Simulation summary

Crystal  Symmetry  Case  Theory  Remark  Isotropic ²⁷Al hyperfine coupling a [MHz]  Axial ²⁷Al hyperfine coupling b (A∥ = a + 2b) [MHz]
alpha-alumina  #167  Al-site Ga, charge -1, spin 1/2, about C3 symmetry, nucleus: Al with 6 O at 1.81 to 1.99 Å, 3.67 Å from the atom with the most spin, mean of 3 alike  DFT-HSE06  this charge is never the stable one; the isotropic part lacks core polarization  9.09  0.40